DFT results

IrRhAl2 (P4/mmm), (110) surface, 8.4 Å film by optB88-vdW (remark: doubtful: it includes the strain energy of another functional's geometry) -> surface energy 1.94 J m-2
CoCuSi4 (R-3m), (11-20) face, 7.8 Å thick by GGA-PBE -> surface energy 1.09 J m-2
Pb3SSe2 (P-3m1), (11-20) surface, 6.5 Å film by GGA-PBE -> surface energy 0.51 J m-2
SrCuFeO3 (Amm2), (010) face, 5.9 Å thick by MACE-MPA-0 (machine-learned potential) -> surface energy 0.83 J m-2
ferroelectric LiNbO3 (R3c), (11-20) face, 10.1 Å thick by SevenNet-0 (machine-learned potential) -> surface energy 0.90 J m-2
WN (P6_3mc), (10-10) face, 9.9 Å thick by GGA-PBE (remark: doubtful: it includes the strain energy of another functional's geometry) -> surface energy 0.88 J m-2
IrPtAl3 (P3m1), (11-20) face, 4.2 Å thick by MACE-MPA-0 (machine-learned potential) -> surface energy 1.43 J m-2
ordered AlP0.5As0.5 (R3m), (11-20) face, 9.9 Å thick by LDA (remark: doubtful: it includes the strain energy of another functional's geometry) -> surface energy 0.97 J m-2
beta-HgS (F-43m), (110) face, 18.7 Å thick by GGA-PBE -> surface energy 0.18 J m-2
Na2ZnGeO4 (C2/m), (010) face, 7.6 Å thick by SevenNet-l3i5 (machine-learned potential) -> surface energy 0.78 J m-2
InAlN2 (Cm), (010) surface, 8.3 Å film by PET-OMat-S (machine-learned potential) -> surface energy 1.55 J m-2
chalcopyrite AgGaS2, (110) face, 6.0 Å thick by PBE+D3(BJ) (remark: doubtful: it includes the strain energy of another functional's geometry) -> surface energy 0.64 J m-2
γ-TiAl (P4/mmm), (101) face, 11.5 Å thick by MEAM (force field) -> surface energy 1.49 J m-2
AuCu3-type LaPd3, (111) face, 7.3 Å thick by GGA-PBE -> surface energy 1.10 J m-2
In4AlPAs4 (R3m), (11-20) face, 4.3 Å thick by PBE+D3 (remark: doubtful: it includes the strain energy of another functional's geometry) -> surface energy 0.58 J m-2
Ag (Fm-3m), (110) surface, 8.6 Å film by GGA-PBE -> surface energy 0.90 J m-2 [experimental value: Ag (Fm-3m): mean surface energy = 1.1 J/m² (at the melting point)]
Ru, (10-10) face, 7.0 Å thick by LDA (VWN) (remark: doubtful: it includes the strain energy of another functional's geometry) -> surface energy 3.54 J m-2
CoNiGe2 (Pmc2_1), (010) face, 11.7 Å thick by PET-OMAD-S (machine-learned potential) -> surface energy 2.12 J m-2
hcp Co (P63/mmc), (10-10) surface, 8.5 Å film by SevenNet-0 (machine-learned potential) -> surface energy 2.05 J m-2 [experimental value: Co (β (HCP), P63/mmc): mean surface energy = 2.1 J/m²]
Mg2ZnSi2 (P2/c), (001) face, 13.3 Å thick by GGA-PBEsol -> surface energy 0.83 J m-2
CsTlClI (P4mm), (110) face, 14.1 Å thick by PET-OMat-S (machine-learned potential) -> surface energy 0.06 J m-2
CoPtSi4 (R-3m), (11-20) surface, 5.9 Å film by MACE-MPA-0 (machine-learned potential) -> surface energy 1.35 J m-2
NaAgO (F-43m), (110) face, 10.1 Å thick by SevenNet-l3i5 (machine-learned potential) -> surface energy 0.24 J m-2
La2PtAlSi2 (Imm2), (100) face, 8.5 Å thick by MACE-MPA-0 (machine-learned potential) -> surface energy 1.13 J m-2
hexagonal close-packed Re, (11-20) face, 11.0 Å thick by GGA-PBEsol -> surface energy 3.55 J m-2
ZrN (P6_3/mmc), (10-10) face, 11.0 Å thick by r²SCAN (remark: doubtful: it includes the strain energy of another functional's geometry) -> surface energy 2.20 J m-2
LuNi2B2C (I4/mmm), (100) face, 5.2 Å thick by MACE-MPA-0 (machine-learned potential) -> surface energy 2.08 J m-2
Ag3In2BiO6 (C2/m), (010) face, 10.2 Å thick by PET-OMAD-S (machine-learned potential) -> surface energy 0.82 J m-2
rocksalt PbSe, (001) face, 9.1 Å thick by RPBE (remark: doubtful: it includes the strain energy of another functional's geometry) -> surface energy 0.12 J m-2
TiNiGe2 (Pmn2_1), (010) face, 11.5 Å thick by r²SCAN -> surface energy 1.17 J m-2
Nb2V2CN3 (Cm), (010) face, 4.6 Å thick by r²SCAN (remark: doubtful: it includes the strain energy of another functional's geometry) -> surface energy 2.66 J m-2
Ge2Sc2SeTe4 (Cm), (010) face, 8.6 Å thick by PET-OMat-S (machine-learned potential) -> surface energy 0.18 J m-2